r2SCAN meta-GGA predicts that interstitial C at the coincidence interface of B20 CoSi(001) with TiN(001) (most stable site, one solute atom per 0.77 nm², matched at 4:9 surface cells, rotated by 0°, TiN strained by -2.4% and -2.4%) (remark: an idealized interface, with no sites tried inside the TiN; r2SCAN probably overstates its magnetism; the host has moments that may be an artifact; the interface was relaxed in a higher electronic state) has a d_min(C-N) at the C solute of 1.38 Å, a net Bader charge of the C solute of -0.99 e, a Hirshfeld magnetic moment of the C solute of 0.00 Bohr magnetons and a Voronoi atomic volume of segregated C of 7.9 Å³.